Simulation summary

r2SCAN+rVV10 predicts that a t-HfO2(001) (distorted by relaxation)/body-centered cubic W(100) stack (remark: an idealized interface; this method failed its lab check) has an inverse interface capacitance with relaxed ions of 0.2 m²/F and an added equivalent oxide thickness with relaxed ions of 0.1 Å.